Computed values

Crystal; Space group; Functional; Result
zirconium molybdate (ZrMo2O8); C2/m, No. 12; r²SCAN+rVV10; lattice thermal conductivity in its best direction at 300 K by the Boltzmann equation in r2SCAN 2.76 W/(m K)
Na2PbNiO4; P2/c, No. 13; r²SCAN+U; "largest atomic moment 1.70 μB; magnetisation 0.00 T; lead of parallel spins over the best other order -1 meV per magnetic atom"